Calculated properties

diamond cubic Si (Fd-3m), S on Si's site next to interstitial C, net spin 1 μB at charge +1 and 0 μB at charge 0; HSE06 (remark: the same atoms are lower as another defect; such values missed their lab check); relaxation energy (charge +1, from the geometry of charge 0) 0.11 eV; Huang Rhys factor (charge +1, from the geometry of charge 0) 3.5; effective phonon energy (charge +1, along the +1/0 configuration coordinate) 31 meV; relaxation energy (charge 0, from the geometry of charge +1) 0.11 eV; Huang Rhys factor (charge 0, from the geometry of charge +1) 3.5; effective phonon energy (charge 0, along the +1/0 configuration coordinate) 33 meV
quartz (silicon(IV) oxide) (P3221), P-on-Si substitution, net spin moment: 1 μB for charge 0, 0 μB for charge -1, metastable defect configuration for charge 0; HSE06 (remark: one charge is never the lowest (negative U); such values missed their lab check); relaxation energy (charge 0, from the geometry of charge -1) 3.43 eV; relaxation energy (charge -1, from the geometry of charge 0) 2.48 eV
ZB gallium monoarsenide, Pt-on-Ga substitution, spin magnetic moments of 1 and 0 μB in charge states 0 and -1, respectively; HSE06 (remark: the spin is unsure; a lower electronic state was found; such values missed their lab check); relaxation energy (charge 0, from the geometry of charge -1) 0.19 eV; Huang Rhys factor (charge 0, from the geometry of charge -1) 18; effective phonon energy (charge 0, along the 0/-1 configuration coordinate) 10 meV; relaxation energy (charge -1, from the geometry of charge 0) 0.15 eV; Huang Rhys factor (charge -1, from the geometry of charge 0) 16; effective phonon energy (charge -1, along the 0/-1 configuration coordinate) 9 meV
β-gallium sesquioxide (C2/m), C-on-O substitution, O site in a shell of 4 Ga, mean radius 2.01 Å, charge states -1 and -2 with net moments of 1 μB and 0 μB respectively, the -1 state being metastable; HISS (remark: such values missed their lab check); relaxation energy (charge -1, from the geometry of charge -2) 1.16 eV; Huang Rhys factor (charge -1, from the geometry of charge -2) 28; effective phonon energy (charge -1, along the -1/-2 configuration coordinate) 36 meV; relaxation energy (charge -2, from the geometry of charge -1) 1.31 eV; Huang Rhys factor (charge -2, from the geometry of charge -1) 27; effective phonon energy (charge -2, along the -1/-2 configuration coordinate) 43 meV
wurtzite ZnO (P63mc), Pd on Zn's site, net spin 3 μB at charge +1 and 2 μB at charge 0; HISS (remark: such values missed their lab check); relaxation energy (charge +1, from the geometry of charge 0) 0.85 eV; Huang Rhys factor (charge +1, from the geometry of charge 0) 23; effective phonon energy (charge +1, along the +1/0 configuration coordinate) 32 meV; relaxation energy (charge 0, from the geometry of charge +1) 0.92 eV; Huang Rhys factor (charge 0, from the geometry of charge +1) 25; effective phonon energy (charge 0, along the +1/0 configuration coordinate) 32 meV
β-Si3N4 (P63/m), Ge on N's site, on the N site with 3 Si neighbours at a mean 1.74 Å, net spin 0 μB at charge +3 and 1 μB at charge +2, in a metastable form at charge +2; HISS (remark: it has rearranged away from the named sites; one charge is never the lowest (negative U); such values missed their lab check); relaxation energy (charge +3, from the geometry of charge +2) 1.18 eV; Huang Rhys factor (charge +3, from the geometry of charge +2) 54; effective phonon energy (charge +3, along the +3/+2 configuration coordinate) 18 meV; relaxation energy (charge +2, from the geometry of charge +3) 1.49 eV; Huang Rhys factor (charge +2, from the geometry of charge +3) 51; effective phonon energy (charge +2, along the +3/+2 configuration coordinate) 26 meV
monoclinic HfO2 (P21/c), P on Hf's site, net spin 0 μB at charge +1 and 1 μB at charge 0, in a metastable form at charge 0; HISS (remark: one charge is never the lowest (negative U); from an extrapolated curve; such values missed their lab check); relaxation energy (charge 0, from the geometry of charge +1) 1.25 eV; Huang Rhys factor (charge 0, from the geometry of charge +1) 40
4H-SiC (P63mc), interstitial Fe, net spin 2 μB at charge 0 and 1 μB at charge -1; DD-r²SCAN (remark: such values missed their lab check); relaxation energy (charge 0, from the geometry of charge -1) 0.43 eV; Huang Rhys factor (charge 0, from the geometry of charge -1) 9.2; effective phonon energy (charge 0, along the 0/-1 configuration coordinate) 40 meV; relaxation energy (charge -1, from the geometry of charge 0) 0.43 eV; Huang Rhys factor (charge -1, from the geometry of charge 0) 9.2; effective phonon energy (charge -1, along the 0/-1 configuration coordinate) 41 meV
corundum (aluminum(III) oxide), interstitial Co atom, spin magnetic moments of 2 and 1 μB in charge states +1 and 0, respectively; DD-r²SCAN (remark: one charge is never the lowest (negative U); from an extrapolated curve; such values missed their lab check); relaxation energy (charge 0, from the geometry of charge +1) 2.62 eV; Huang Rhys factor (charge 0, from the geometry of charge +1) 74
wurtzite gallium mononitride (P63mc), Au-on-Ga substitution, spin magnetic moments of 3 and 2 μB in charge states +1 and 0, respectively; HSE06 (remark: such values missed their lab check); relaxation energy (charge +1, from the geometry of charge 0) 0.45 eV; Huang Rhys factor (charge +1, from the geometry of charge 0) 18; effective phonon energy (charge +1, along the +1/0 configuration coordinate) 19 meV; relaxation energy (charge 0, from the geometry of charge +1) 0.43 eV; Huang Rhys factor (charge 0, from the geometry of charge +1) 16; effective phonon energy (charge 0, along the +1/0 configuration coordinate) 19 meV
zinc-blende gallium monophosphide (F-43m), Zn-O pair (Zn_{Ga}–O_{P}), spin magnetic moments of 0 and 1 μB in charge states 0 and -1, respectively; DD-r²SCAN (remark: one charge is never the lowest (negative U); such values missed their lab check); relaxation energy (charge 0, from the geometry of charge -1) 0.74 eV; relaxation energy (charge -1, from the geometry of charge 0) 0.17 eV
m-zirconium(IV) oxide, Os-on-Zr substitution, net spin moment: 0 μB for charge -2, 1 μB for charge -3, metastable defect configuration for charge -2; DD-r²SCAN (remark: a lower electronic state was found; one charge is never the lowest (negative U); such values missed their lab check); relaxation energy (charge -2, from the geometry of charge -3) 2.10 eV
CuAu-I ordered InGaAs2, Nb-on-Ga substitution, spin magnetic moments of 1 and 2 μB in charge states +1 and 0, respectively; HSE06 (remark: such values missed their lab check); relaxation energy (charge +1, from the geometry of charge 0) 0.12 eV; Huang Rhys factor (charge +1, from the geometry of charge 0) 5.5; effective phonon energy (charge +1, along the +1/0 configuration coordinate) 20 meV; relaxation energy (charge 0, from the geometry of charge +1) 0.12 eV; Huang Rhys factor (charge 0, from the geometry of charge +1) 5.5; effective phonon energy (charge 0, along the +1/0 configuration coordinate) 20 meV
zinc-blende SiGe (F-43m), vacancy-B pair (V_{Ge}–B_{Si}), chemically ordered alloy, total spin moment of 0 μ_B in the -1 charge state and 1 μ_B in the -2 charge state; DD-r²SCAN (remark: the same atoms are lower as another defect; the spin is unsure; the pair isn't bound at some charges; such values missed their lab check); relaxation energy (charge -1, from the geometry of charge -2) 0.21 eV; Huang Rhys factor (charge -1, from the geometry of charge -2) 16; effective phonon energy (charge -1, along the -1/-2 configuration coordinate) 13 meV; relaxation energy (charge -2, from the geometry of charge -1) 0.16 eV; Huang Rhys factor (charge -2, from the geometry of charge -1) 17; effective phonon energy (charge -2, along the -1/-2 configuration coordinate) 9 meV
bixbyite diindium trioxide (Ia-3), H-vacancy pair (H_{i}–V_{O}), spin magnetic moments of 0 and 1 μB in charge states +3 and +2, respectively; HISS (remark: one charge is never the lowest (negative U); the pair isn't bound at some charges; such values missed their lab check); relaxation energy (charge +3, from the geometry of charge +2) 0.79 eV; Huang Rhys factor (charge +3, from the geometry of charge +2) 25; effective phonon energy (charge +3, along the +3/+2 configuration coordinate) 25 meV; effective phonon energy (charge +2, along the +3/+2 configuration coordinate) 21 meV
indium gallium zinc oxide (P2/m), Ag-on-Ga substitution, no cation disorder, net spin moment per supercell 1 μB in charge state -1 and 0 μB in charge state -2; HSE06 (remark: such values missed their lab check); relaxation energy (charge -1, from the geometry of charge -2) 1.23 eV; Huang Rhys factor (charge -1, from the geometry of charge -2) 35; effective phonon energy (charge -1, along the -1/-2 configuration coordinate) 31 meV; relaxation energy (charge -2, from the geometry of charge -1) 1.15 eV; Huang Rhys factor (charge -2, from the geometry of charge -1) 43; effective phonon energy (charge -2, along the -1/-2 configuration coordinate) 23 meV
diamond-cubic Ge (Fd-3m), interstitial Zn, net spin 0 μB at charge +2 and 1 μB at charge +1; HSE06 (remark: such values missed their lab check); relaxation energy (charge +2, from the geometry of charge +1) 0.01 eV; Huang Rhys factor (charge +2, from the geometry of charge +1) 0.72; effective phonon energy (charge +2, along the +2/+1 configuration coordinate) 19 meV; relaxation energy (charge +1, from the geometry of charge +2) 0.01 eV; Huang Rhys factor (charge +1, from the geometry of charge +2) 0.71; effective phonon energy (charge +1, along the +2/+1 configuration coordinate) 19 meV